With r2SCAN, we obtain for GaAl2N3 [I4/mmm] (at 5 GPa) a change in cell volume of -1.786 %.